* Ca5Pb4Al intermetallic [P4/mmm], at 0.5 GPa: r2SCAN meta-GGA volumetric mass density 6.144 g/cc, average nearest-neighbor distance 3.322 Å, shortest Al nearest-neighbour distance 3.189 Å, maximum first-shell Al–neighbour separation r_max 3.189 Å, relative change in volume ΔV/V_0 -1.272 %
* niobium tin selenide NbSn3Se8 [P-3m1]: rev-vdW-DF2 volumetric mass density 5.951 g/cc, average nearest-neighbor distance 2.707 Å, lattice constant a 3.768 Å, lattice parameter c 24.52 Å, avg. NN distance at the Nb site (6 neighbors) 2.668 Å